Calculated properties

We ran r2SCAN meta-GGA on Fe6GaGe [P-6m2] and found that its atomic volume is 12 Å³/atom.
When CaCu4In [F-43m] is calculated with HSE06 hybrid DFT, the electronic DOS in a window of about ±0.2 eV centered on the Fermi energy is 0.328 states/eV per atom.
When Ir6GaAl5 [Cmmm] is calculated with SevenNet-0 (machine-learned potential), the Voigt–Reuss–Hill shear modulus is 30.05 GPa, the isotropic Young's modulus in the Voigt–Reuss–Hill (VRH) scheme is 86.50 GPa, the Poisson's ratio (Hill) is 0.439, the polycrystalline longitudinal sound velocity is 4.513 km s⁻¹, the polycrystalline shear wave velocity is 1.489 km s⁻¹ and the Debye temperature derived from elastic moduli is 210.0 K.
When Ge4SiC5 [R3m] is calculated with rev-vdW-DF2, the atomic volume is 13 Å³/atom.
When WCo7 [Fm-3m] (-1% isotropic strain within the (001) plane) is calculated with DFT (PBEsol), the electronic DOS in a window of about ±0.2 eV centered on the Fermi energy is 1.056 states/eV per atom, the spin polarisation near the Fermi level is -44.66 %, the largest local spin magnetic moment μ_spin is 1.784 Bohr magnetons, the spin-orbit-induced magnetic anisotropy energy (positive for an easy axis) is 0.035 meV per atom, the magnetocrystalline anisotropy energy per unit volume (positive values favor an easy axis) is 0.520 MJ/m³ and the orbital magnetic moment μ_L of the most magnetic species is 0.052 Bohr magnetons.
When hcp titanium ([0001]–[11-20] shear strain: +4.5%) is calculated with PET-OMat-S (machine-learned potential), the E(ε) − E(0) is 4.669 meV per atom and the tangential stress is 1.786 GPa.
We ran r2SCAN meta-GGA on Ir3Pt2Ni [C2/m] and found that its atomic volume is 14 Å³/atom.
We ran DFT (PBEsol) on L12 Pt3In [Pm-3m] (+0.8% uniaxial strain along [110]) and found that its electronic DOS in a window of about ±0.2 eV centered on the Fermi energy is 0.747 states/eV per atom, its Fermi-surface average of v_F is 3.964 10⁵ m/s, its E(ε) − E(0) is 0.671 meV per atom and its axial stress under uniaxial loading (tensile positive) is 1.633 GPa.